Calculated properties

Crystal & Symmetry & Case & Theory & Remark & Result \\
\hline
cubic BaSrNiMoO$_6$ & F-43m & - & r²SCAN & - & E$_f$ -2.51 eV/atom \\
cubic zirconium platinum arsenide (Zr$_3$Pt$_3$As$_4$) & I-43d & - & r2SCAN+rVV10 & - & magnetization M 0.00 μB/atom \\
triclinic barium bismuth oxide (Ba$_3$Bi$_5$O$_{12}$) & P1 & - & the learned potential PET-MAD, at its own relaxed structure and not DFT's & - & MLIP equilibrium volume V$_0$ 16.87 Å^3/atom; formation energy of the structure optimised solely with a machine-learnt potential -1.785 eV/atom; energy above hull after MLIP-only relaxation 45 meV/atom \\
tetragonal InUNS$_2$ & P4/nmm & - & r²SCAN & - & E$_f$ -1.31 eV/atom \\
KTlCl4 & I41/a & - & r2SCAN+rVV10 & - & density 3.62 g/cm^3; decomposition energy ΔE$_d$ (compound minus competing phases) -4 meV/atom; cohesive energy 2.84 eV/atom \\
SrCaFe2O5 & C2 & element: O & r2SCAN+U & - & average binding energy E$_b$ of O in the voids of the host lattice -0.29 eV/atom; relative volume change on filling with oxygen 6.2 %; incorporated O content x (atoms/f.u.) 1; energy above competing phases after full O insertion 73 meV/atom \\
monoclinic Li$_3$WO$_3$F$_3$ & Cm & - & r2SCAN+rVV10 & - & theoretical E$_g$ 0.69 eV \\
full-Heusler ScCo$_2$Ge & - & - & r²SCAN & - & volume 13.2 Å^3/atom \\
rhombohedral AlZrO$_2$N & R3m & - & r²SCAN & - & density 4.89 g/cm^3; decomposition energy ΔE$_d$ (compound minus competing phases) 205 meV/atom; cohesive energy 6.64 eV/atom \\
monoclinic La$_2$CrO$_2$I$_4$ & C2/m & - & r2SCAN+U & the magnetic order is undecided & largest local moment 3.78 μ_B; magnetization 0.17 T; E(lowest non-FM order) − E(FM) 0.0 meV per magnetic atom \\
cubic LiRuGa$_2$ intermetallic & Fm-3m & - & rev-vdW-DF2 & - & magnetization M 0.00 μB/atom \\
tetragonal potassium nickel sulfide (KNiS$_2$) & I-42d & - & r²SCAN & - & magnetization M 0.00 μB/atom \\
CrSn2NbO6 & R3 & - & r2SCAN+rVV10 & - & bulk elastic modulus 39 GPa \\
tetragonal thorium ruthenium palladium carbide (Th$_2$Ru$_5$PdC$_2$) & P4/mmm & no spin & r2SCAN+rVV10 & - & E$_f$ -0.28 eV/atom \\
hexagonal rubidium magnesium fluoride (RbMgF$_3$) & P6$_3$/mmc & - & r²SCAN & - & volume 14.3 Å^3/atom \\
rhombohedral lutetium iridium boride (Lu$_3$Ir$_7$B$_2$) & R-3m & - & r²SCAN & - & volume 15.3 Å^3/atom \\